First-principles data

1. Bi2Se2Te (I4/mmm): HSE06 formation energy -0.04 eV per atom; vs expt.: Bi2Se2Te (R-3m): formation enthalpy -128 kJ/mol, or -0.265 eV/atom
2. SrPtSi3 (I4mm): rev-vdW-DF2 formation energy -0.67 eV per atom